Calculated properties

MPB, on r2SCAN with the gap of HSE06 gives orthorhombic InGa₂N₃ (space group No. 36) a minimum center-to-center spacing of two waveguides at a wavelength of 1550 nm of 1786 nm.

MPB, on r2SCAN with the gap of HSE06 predicts that tetragonal CuAlSiSe₄ (space group No. 82) has a minimum center-to-center spacing of two waveguides at a wavelength of 1550 nm of 1596 nm.

MPB, on r2SCAN with the gap of HSE06 predicts that NaBeSb (space group P63/mmc) has a minimum center-to-center spacing of two waveguides at a wavelength of 1550 nm of 1162 nm.

MPB, on r2SCAN with the gap of HSE06 predicts that rhombohedral ordered Cd₀.₈Zn₀.₂Te (space group No. 160) has a minimum center-to-center spacing of two waveguides at a wavelength of 1550 nm of 1410 nm.

MPB, on r2SCAN with the gap of HSE06 gives orthorhombic GaAlAsP (space group No. 24) a minimum center-to-center spacing of two waveguides at a wavelength of 1550 nm of 1238 nm.

MPB, on r2SCAN with the gap of HSE06 gives orthorhombic MgAl₂SiN₄ (space group No. 31) a minimum center-to-center spacing of two waveguides at a wavelength of 1550 nm of 2521 nm.

MPB, on r2SCAN with the gap of HSE06 predicts that InGeSe3 (space group R-3) has a minimum center-to-center spacing of two waveguides at a wavelength of 1550 nm of 1301 nm.

MPB, on r2SCAN with the gap of HSE06 gives tetragonal CuGaSiSe₄ (space group No. 82) a minimum center-to-center spacing of two waveguides at a wavelength of 1550 nm of 1460 nm.

MPB, on r2SCAN with the gap of HSE06 predicts that monoclinic CdZn₂S₃ (space group No. 9) has a minimum center-to-center spacing of two waveguides at a wavelength of 1550 nm of 1875 nm.

MPB, on r2SCAN+rVV10 with the gap of HSE06 predicts that monoclinic Ag₂HgSiSe₃S (space group No. 8) has a minimum center-to-center spacing of two waveguides at a wavelength of 1550 nm of 1304 nm.

MPB, on r2SCAN with the gap of HSE06 predicts that monoclinic Cu₂ZnSiSeS₃ (space group No. 8) has a minimum center-to-center spacing of two waveguides at a wavelength of 1550 nm of 1521 nm.

MPB, on r2SCAN+rVV10 with the gap of HSE06 predicts that B4 magnesium selenide has a minimum center-to-center spacing of two waveguides at a wavelength of 1550 nm of 2250 nm.